BEEF-vdW run on Cr3Si-type Mo3Al finished: volume = 15.4 Å³ per atom